- the second transition state in the aqueous cleavage of the Zn-Te bond of Zn(OH)(H2O)2-TeH (a cluster model of ZnTe) by HCl, 3 further explicit waters, etchant at 1 mol/L, its parts already together, a path on which the metal first binds the new group; at this point: Zn-Te breaks: B3LYP-D4/C-PCM Zn–Te distance to the leaving group 3.620 Å, unsigned wavenumber of the imaginary mode 51 cm-1
- second transition state in the aqueous oxidation of the Zn-Te bond of Zn(OH)(H2O)2-TeH (a cluster model of ZnTe) by H2O2, 3 further explicit waters, etchant at 1 mol/L, multistep oxidation; at this point: Te-O forms, Zn-Te breaks, O-O breaks and H transfer: B3LYP-D4/C-PCM Zn–Te distance to the leaving group 2.746 Å, unsigned wavenumber of the imaginary mode 477 cm-1